{"compound": "Y2Ni3TlGe4", "space_group": "P-4m2", "method": "r2SCAN", "formation energy per atom [eV/atom]": -0.51}
{"compound": "Ba4AlInSn2Bi2", "space_group": "Pm", "method": "r2SCAN", "remark": "doubtful: it includes the strain energy of another functional's geometry", "formation energy per atom [eV/atom]": -0.77}
{"compound": "Pb3Hg2Te5", "space_group": "R-3m", "method": "r2SCAN", "formation energy per atom [eV/atom]": -0.29}
{"compound": "K2PdCd2Cl8", "space_group": "C2/m", "method": "PET-OMat-S (machine-learned potential)", "formation energy per atom [eV/atom]": -1.38}
{"compound": "XeF2 (xenon difluoride)", "space_group": "I4/mmm", "observed": "formation enthalpy = -163 kJ/mol (solid, 298 K)", "method": "HSE06+D3(BJ)", "remark": "doubtful: it includes the strain energy of another functional's geometry", "formation energy per atom [eV/atom]": -0.54}
{"compound": "WNi5Al4", "space_group": "P4/mmm", "method": "PET-OMat-S (machine-learned potential)", "formation energy per atom [eV/atom]": -0.50}
{"compound": "Zr3S2Te4", "space_group": "P3m1", "method": "rev-vdW-DF2", "formation energy per atom [eV/atom]": -1.16}
{"compound": "Hf4InC2Bi", "space_group": "P-6m2", "method": "rMS-RPBEl", "formation energy per atom [eV/atom]": -0.71}
{"compound": "Ga4As3F3", "space_group": "Cm", "method": "PBEsol", "formation energy per atom [eV/atom]": -1.15}
{"compound": "SrHfSb", "space_group": "I4/mmm", "method": "PBEsol", "formation energy per atom [eV/atom]": -0.63}
{"compound": "Hf6CoSe2", "space_group": "P-62m", "method": "OFR2", "remark": "doubtful: it includes the strain energy of another functional's geometry", "formation energy per atom [eV/atom]": -0.66}
{"compound": "Y5Mo2O12", "space_group": "C2/m", "method": "PBEsol", "formation energy per atom [eV/atom]": -3.19}
{"compound": "ScPt2Cd", "space_group": "Fm-3m", "method": "revTPSS", "formation energy per atom [eV/atom]": -0.79}
{"compound": "LaLu5IrS2", "space_group": "Amm2", "method": "PBEsol", "formation energy per atom [eV/atom]": -0.89}
{"compound": "HfNi2Zn", "space_group": "P4/mmm", "method": "PBEsol", "formation energy per atom [eV/atom]": -0.36}
{"compound": "C6H4FN3", "space_group": "Fdd2", "method": "r²SCAN+D3(BJ)", "formation energy per atom [eV/atom]": 0.08}
{"compound": "C16H12N8O2", "space_group": "P-1", "method": "r²SCAN+D3(BJ)-ATM", "formation energy per atom [eV/atom]": -0.04}
{"compound": "Ag2SbAlSe4", "space_group": "Ama2", "method": "MACE-MPA-0 (machine-learned potential)", "formation energy per atom [eV/atom]": -0.33}
{"compound": "MoPt4", "space_group": "I4/m", "method": "TPSS", "remark": "doubtful: it includes the strain energy of another functional's geometry", "formation energy per atom [eV/atom]": -0.27}
{"compound": "L10 NiFe", "method": "MS-B86bl", "remark": "doubtful: it includes the strain energy of another functional's geometry", "formation energy per atom [eV/atom]": -0.10}
{"compound": "RbScI4O12", "space_group": "C2", "method": "LDA", "remark": "doubtful: it includes the strain energy of another functional's geometry", "formation energy per atom [eV/atom]": -1.02}
{"compound": "SrPb3Ti4O12", "space_group": "Amm2", "method": "optB88-vdW", "remark": "doubtful: it includes the strain energy of another functional's geometry", "formation energy per atom [eV/atom]": -2.98}
{"compound": "LiHf3O6", "space_group": "Cm", "method": "PBEsol", "formation energy per atom [eV/atom]": -3.24}
{"compound": "Hf4RhCu", "space_group": "Cmmm", "method": "r²SCAN-L", "formation energy per atom [eV/atom]": -0.38}